Simulation summary

- VAlO3(0001) [R-3], 18.2 Å thin film: DFT-PBE net magnetic moment 0.4 μB/atom
- alpha-Gd(0001), 5.8 Å thin film: DFT-r2SCAN net magnetic moment 8.4 μB/atom
- CoNiCu [Imm2], (100) surface, 4.9 Å film: DFT-PBEsol net magnetic moment 0.8 μB/atom
- Fe2PtNi(110) [Pmmm], 4.2 Å thin film: WC net magnetic moment 1.7 μB/atom